Calculated properties

Pnnm CuSe2(010) on Ibam Ba2ZnAs2(110)
functional: r2SCAN+rVV10 with HSE06 band edges
remark: this method failed a lab check: a barrier's change between two metals on one substrate
electron Schottky barrier: 1.01 eV
hole Schottky barrier: 0.106 eV

Cu2CdGeTe4(001)/Na3As(0001) heterojunction
functional: r2SCAN+rVV10 with HSE06 band edges
valence band offset of the film with respect to the substrate: -0.0286 eV
conduction band offset of the film with respect to the substrate: -0.220 eV

InSe(0001) [P-6m2] contacted by TaB2(0001)
functional: r2SCAN+rVV10 with HSE06 band edges
remark: this method failed a lab check: a barrier's change between two metals on one substrate
electron Schottky barrier: 0.500 eV
hole Schottky barrier: 0.601 eV

film of In(110) on TbMg(110), fit 4
functional: r2SCAN+rVV10
ideal work of separation: 2.04 J m-2
d_min (film–substrate): 2.99 angstrom
work function difference (film minus the substrate): 0.418 eV

film of hexagonal Co(10-10) on Ru(10-11)
functional: r2SCAN+rVV10
ideal work of separation: 4.84 J m-2
d_min (film–substrate): 2.35 angstrom
work function difference (film minus the substrate): -0.227 eV

Ca2Si(100) contacted by Cu(111), fit 2
functional: r2SCAN+rVV10 with HSE06 band edges
remark: this method failed a lab check: a barrier's change between two metals on one substrate
electron Schottky barrier: -0.0282 eV
hole Schottky barrier: 0.705 eV

C2/m NbAs2(001) on F-43m InP(110)
functional: r2SCAN+rVV10 with HSE06 band edges
remark: this method failed a lab check: a barrier's change between two metals on one substrate
electron Schottky barrier: 0.649 eV
hole Schottky barrier: 0.733 eV

P63/mmc Re(0001) on Pm-3n W(111)
functional: r2SCAN+rVV10
ideal work of separation: 6.24 J m-2
d_min (film–substrate): 2.57 angstrom
work function difference (film minus the substrate): 0.860 eV